Within r2SCAN+rVV10, K3As6P (P41) is found to have a net moment of 0.00 μB/atom.

Within r²SCAN, Na2BeF4 (Ama2) is found to have a net moment of 0.00 μB/atom.

hexagonal (SF3)(BF4) (#186) was studied in HSE06+D3, where its net moment equals 0.00 μB/atom.

Within HSE06, cubic Li3LaTi2Ta2O12 (#201) is found to have a net moment of 0.00 μB/atom.

orthorhombic AcHO (#62) was studied in r²SCAN, where its net moment equals 0.00 μB/atom.

monoclinic GeSiB23As23 (#8) was studied in r2SCAN+rVV10, where its net moment equals 0.00 μB/atom.

trigonal GeSb4S7 (#164) was studied in HSE06+D3, where its net moment equals 0.00 μB/atom.

Within r2SCANh, CrNbVO6 (P312) is found to have a net moment of 0.00 μB/atom.

Sc2Tc3Ni (R-3m) was studied in r²SCAN, where its net moment equals 0.00 μB/atom.

tetragonal PrNi2B2C (#139) was studied in r²SCAN (remark: 4f moments left out), where its net moment equals 0.00 μB/atom.

Within r²SCAN, orthorhombic Lu2O3 (#60) is found to have a net moment of 0.00 μB/atom.

tetragonal Mn2FeO3 (#119) was studied in r2SCAN+U, where its net moment equals 0.00 μB/atom.